First-principles data

According to r²SCAN+rVV10, ZrWGeS₆ (space group P3m1) has a ρ_calc of 4.988 g/cm3, a mean nearest-neighbor separation of 2.463 Å, a cell parameter a of 3.448 Å, a c of 17.47 Å and a ⟨d⟩ from the W site to its 6 NNs of 2.451 Å.
According to r2SCAN meta-GGA, ScRuCoIn (space group F4̄3m) has a ρ_calc of 8.496 g/cm3, a mean nearest-neighbor separation of 2.728 Å, a cell parameter a of 6.300 Å and a ⟨d⟩ from the Ru site to its 8 NNs of 2.728 Å.
At the HSE06 hybrid DFT level, AcLaTl₂SeS₃ (space group Pm) shows a ρ_calc of 6.296 g/cm3, a mean nearest-neighbor separation of 3.019 Å, a cell parameter a of 7.592 Å, a lattice constant b of 4.387 Å, a c of 7.943 Å and an interaxial angle β in the conventional cell of 108.7 degrees.
At the r2SCAN meta-GGA level, BeTa (space group Cmcm) shows a ρ_calc of 12.09 g/cm3, a mean nearest-neighbor separation of 2.290 Å, a cell parameter a of 3.396 Å, a lattice constant b of 9.154 Å, a c of 3.357 Å and a ⟨d⟩ from the Ta site to its 13 NNs of 2.793 Å.
According to DFT (PBEsol), Ti₆In₂CN (space group Fm3̄m) has a ρ_calc of 6.197 g/cm3, a mean nearest-neighbor separation of 2.255 Å, a cell parameter a of 8.349 Å, a mean N–neighbor distance (6 nearest neighbors) of 2.078 Å and a mean C–neighbor distance (6 nearest neighbors) of 2.096 Å.
According to r2SCAN meta-GGA, TlAlPAs (space group P-4m2) has a ρ_calc of 5.605 g/cm3, a mean nearest-neighbor separation of 2.480 Å, a cell parameter a of 4.125 Å, a c of 11.74 Å and a ⟨d⟩ from the Tl site to its 4 NNs of 2.634 Å.
At the r2SCAN meta-GGA level, Y₃AuCu₂ (space group P4/mmm) shows a ρ_calc of 7.578 g/cm3, a mean nearest-neighbor separation of 3.026 Å, a cell parameter a of 3.515 Å, a c of 10.48 Å and a ⟨d⟩ from the Au site to its 8 NNs of 3.083 Å.
According to DFT (PBEsol), ordered ZnTe₀.₂₅Se₀.₇₅ (space group Cm) has a ρ_calc of 4.640 g/cm3, a mean nearest-neighbor separation of 2.432 Å, a cell parameter a of 14.45 Å, a lattice constant b of 4.064 Å, a c of 10.29 Å and an interaxial angle β in the conventional cell of 132.2 degrees.
At the rVV10 level, ordered GaBr₀.₇₅Cl₀.₂₅ (space group Cm) shows a ρ_calc of 3.938 g/cm3, a mean nearest-neighbor separation of 2.532 Å, a cell parameter a of 7.788 Å, a lattice constant b of 9.498 Å, a c of 6.617 Å and an interaxial angle β in the conventional cell of 107.3 degrees.
According to DFT (PBEsol), ErRh2PtB (space group P4/mmm) has a ρ_calc of 13.21 g/cm3, a mean nearest-neighbor separation of 2.260 Å, a cell parameter a of 4.177 Å, a c of 4.171 Å and a ⟨d⟩ from the Er site to its 12 NNs of 2.952 Å.
At the r2SCAN meta-GGA level, BaCaSr₂Au₈ (space group C2/m) shows a ρ_calc of 10.49 g/cm3, a mean nearest-neighbor separation of 2.918 Å, a cell parameter a of 9.577 Å, a lattice constant b of 7.784 Å, a c of 9.345 Å and an interaxial angle β in the conventional cell of 118.8 degrees.
According to r2SCAN meta-GGA, ZrSc₅Ru₂Pt₄ (space group I4/mmm) has a ρ_calc of 10.34 g/cm3, a mean nearest-neighbor separation of 2.802 Å, a cell parameter a of 4.696 Å, a c of 18.92 Å, a mean Sc–neighbor distance (8 nearest neighbors) of 2.830 Å and a mean Zr–neighbor distance (8 nearest neighbors) of 2.820 Å.
At the HSE06 hybrid DFT level, cesium lead chloride (CsPbCl₃) (space group I4/mcm) shows a ρ_calc of 4.108 g/cm3, a mean nearest-neighbor separation of 3.019 Å, a cell parameter a of 7.915 Å, a c of 11.52 Å and a ⟨d⟩ from the Cl site to its 2 NNs of 2.876 Å. Experiment gives CsPbCl3 (cubic perovskite, Pm-3m) a density of 4.168 g/cm³ (323 K, X-ray).
At the DFT (PBEsol) level, Al₂In (space group Pmmn) shows a ρ_calc of 4.731 g/cm3, a mean nearest-neighbor separation of 2.875 Å, a cell parameter a of 2.976 Å, a lattice constant b of 4.753 Å, a c of 8.376 Å and an average first-shell bond length around the Al site of 3.059 Å.
According to HSE06 hybrid DFT, Ba₄AsCl₅ (space group Immm) has a ρ_calc of 3.618 g/cm3, a mean nearest-neighbor separation of 3.137 Å, a cell parameter a of 4.812 Å, a lattice constant b of 8.663 Å, a c of 17.65 Å and a mean Cl–neighbor distance (4 nearest neighbors) of 3.197 Å.
At the r²SCAN+rVV10 level, Zr₂WS₂Se₄ (space group P3m1) shows a ρ_calc of 6.025 g/cm3, a mean nearest-neighbor separation of 2.585 Å, a cell parameter a of 3.614 Å, a c of 18.18 Å and a ⟨d⟩ from the W site to its 6 NNs of 2.534 Å.
At the r2SCAN meta-GGA level, zinc titanium nitride (ZnTiN₂) (space group I4̄2d) shows a ρ_calc of 4.906 g/cm3, a mean nearest-neighbor separation of 1.952 Å, a cell parameter a of 4.576 Å, a c of 9.132 Å and a ⟨d⟩ from the Ti site to its 4 NNs of 1.922 Å.
According to r2SCAN meta-GGA, PbGe₃Si₂N₈ (space group R3̄m) has a ρ_calc of 6.904 g/cm3, a mean nearest-neighbor separation of 1.881 Å, a cell parameter a of 5.840 Å, a c of 14.49 Å and a ⟨d⟩ from the Pb site to its 6 NNs of 2.168 Å.
According to r2SCAN meta-GGA, WPt2Ni (space group I-4m2) has a ρ_calc of 18.60 g/cm3, a mean nearest-neighbor separation of 2.679 Å, a cell parameter a of 3.788 Å, a c of 7.872 Å and a ⟨d⟩ from the W site to its 12 NNs of 2.714 Å.
According to r2SCAN meta-GGA, iron monosilicide (FeSi) (space group P6/mmm) has a ρ_calc of 5.415 g/cm3, a mean nearest-neighbor separation of 2.389 Å, a cell parameter a of 4.781 Å, a c of 3.900 Å and a ⟨d⟩ from the Si site to its 6 NNs of 2.390 Å. In experiments on FeSi (P213), the density is 6.1 g/cm³.
According to r2SCAN meta-GGA, Y₂InCu₃O₆ (space group C2/m) has a ρ_calc of 5.413 g/cm3, a mean nearest-neighbor separation of 1.923 Å, a cell parameter a of 6.001 Å, a lattice constant b of 10.39 Å, a c of 6.042 Å and an interaxial angle β in the conventional cell of 109.4 degrees.
According to HSE06 hybrid DFT, ZnSb₂ (space group Pna2₁) has a ρ_calc of 5.428 g/cm3, a mean nearest-neighbor separation of 2.657 Å, a cell parameter a of 10.64 Å, a lattice constant b of 5.959 Å, a c of 5.963 Å and a ⟨d⟩ from the Sb site to its 4 NNs of 2.740 Å.
At the r2SCAN meta-GGA level, Sr₂Pd (space group Fm3̄m) shows a ρ_calc of 4.501 g/cm3, a mean nearest-neighbor separation of 3.232 Å, a cell parameter a of 7.463 Å and a ⟨d⟩ from the Pd site to its 8 NNs of 3.232 Å.
According to r²SCAN+rVV10, rhenium ditelluride (ReTe₂) (space group P6̄m2) has a ρ_calc of 8.918 g/cm3, a mean nearest-neighbor separation of 2.686 Å, a cell parameter a of 3.683 Å, a c of 20.99 Å and a ⟨d⟩ from the Re site to its 6 NNs of 2.686 Å. When ReTe2 (orthorhombic, Pbca) is measured, the density is 9.712 g/cm³ (calculated from lattice constants).
At the r2SCAN meta-GGA level, ordered Mg₁.₅Zn₀.₅Ag (space group P4/mmm) shows a ρ_calc of 5.505 g/cm3, a mean nearest-neighbor separation of 2.846 Å, a cell parameter a of 3.293 Å, a c of 9.846 Å and a ⟨d⟩ from the Zn site to its 8 NNs of 2.839 Å.
At the r²SCAN+D3(BJ) level, Ti₃Se₅S (space group P31m) shows a ρ_calc of 4.920 g/cm3, a mean nearest-neighbor separation of 2.484 Å, a cell parameter a of 6.077 Å, a c of 6.021 Å, a mean Se–neighbor distance (3 nearest neighbors) of 2.546 Å and a mean S–neighbor distance (3 nearest neighbors) of 2.411 Å.
According to r2SCAN meta-GGA, CoNi₂Cu (space group P4/mmm) has a ρ_calc of 9.251 g/cm3, a mean nearest-neighbor separation of 2.453 Å, a cell parameter a of 2.483 Å, a c of 6.982 Å and a ⟨d⟩ from the Ni site to its 12 NNs of 2.478 Å.
At the HSE06 hybrid DFT level, SrLa₂TiO₆ (space group R3̄) shows a ρ_calc of 5.775 g/cm3, a mean nearest-neighbor separation of 2.100 Å, a cell parameter a of 6.021 Å, a c of 13.99 Å and a ⟨d⟩ from the Sr site to its 6 NNs of 2.445 Å.
At the r²SCAN+rVV10 level, Mo₂SSeTe₂ (space group Pm) shows a ρ_calc of 6.762 g/cm3, a mean nearest-neighbor separation of 2.545 Å, a cell parameter a of 6.148 Å, a lattice constant b of 3.354 Å, a c of 6.649 Å and an interaxial angle β in the conventional cell of 91.30 degrees.
At the r2SCAN meta-GGA level, SrMg₂PAs (space group P3m1) shows a ρ_calc of 3.340 g/cm3, a mean nearest-neighbor separation of 2.736 Å, a cell parameter a of 4.352 Å, a c of 7.338 Å and a ⟨d⟩ from the Sr site to its 6 NNs of 3.176 Å.
According to DFT (PBEsol), TaNb₂As₅ (space group Cmc2₁) has a ρ_calc of 8.329 g/cm3, a mean nearest-neighbor separation of 2.550 Å, a cell parameter a of 5.059 Å, a lattice constant b of 11.08 Å, a c of 10.55 Å and an average first-shell bond length around the As site of 2.605 Å.
At the r2SCAN meta-GGA level, Zr4InN2S (space group P-6m2) shows a ρ_calc of 6.900 g/cm3, a mean nearest-neighbor separation of 2.428 Å, a cell parameter a of 3.346 Å, a c of 13.39 Å and a ⟨d⟩ from the N site to its 6 NNs of 2.282 Å.